Simulation summary

| Crystal | Space group | Method | Volume [Å³/atom] |
|---|---|---|---|
| Y3CoO6 | Cmc21, No. 36 | DFT-HSE06 | 13.2 |